Computed values

Ta2CN (space group No. 36) by r²SCAN+SOC => density of states within about 0.2 eV of the Fermi energy 0.510 states/eV per atom
(110)-oriented MgCo3Al2 surface (space group No. 123), 8.1 Å film by DFT (r2SCAN) => density of states within about 0.2 eV of the Fermi energy 0.517 states/eV per atom, spin polarization near EF -30.57 %, maximum local spin moment 1.471 μB
(001)-oriented orthorhombic Cu3Ge surface, 9.0 Å film by hybrid DFT (HSE06) => density of states within about 0.2 eV of the Fermi energy 0.243 states/eV per atom
Hf2N (space group No. 164) by hybrid DFT (HSE06) => density of states within about 0.2 eV of the Fermi energy 0.515 states/eV per atom, mean carrier speed at the Fermi energy 4.417 10⁵ m/s
(11-20)-oriented V2AlC surface (space group No. 160), 4.3 Å film by r²SCAN+D3(BJ)-ATM => density of states within about 0.2 eV of the Fermi energy 0.400 states/eV per atom
YScCu2 (space group P4/mmm), (110) surface, 7.0 Å film by HISS => density of states within about 0.2 eV of the Fermi energy 0.639 states/eV per atom
(010)-oriented La2CuSn6 surface (space group No. 38), 8.9 Å film by MS-PBEl => density of states within about 0.2 eV of the Fermi energy 0.483 states/eV per atom
(11-20)-oriented Zr2ZnN surface (space group No. 166), 8.1 Å film by DFT (PBEsol) => density of states within about 0.2 eV of the Fermi energy 0.663 states/eV per atom
(100)-oriented KRh2As2 surface (space group No. 139), 7.9 Å film by DFT (r2SCAN) => density of states within about 0.2 eV of the Fermi energy 0.667 states/eV per atom
(10-10)-oriented Hf4CN3 surface (space group No. 164), 13.6 Å film by MGGAC => density of states within about 0.2 eV of the Fermi energy 0.247 states/eV per atom
(100)-oriented CaZn3Ga surface (space group No. 107), 6.3 Å film by r²SCAN+rVV10 => density of states within about 0.2 eV of the Fermi energy 0.527 states/eV per atom
La3In2Ga2 (space group C2/m), (010) surface, 4.1 Å film by HSE12 => density of states within about 0.2 eV of the Fermi energy 0.822 states/eV per atom